Compound, Space group, Method, Remark, Electron band mass [m_e]
CaCu2O4, Pmna, PBEsol, doubtful, 1.30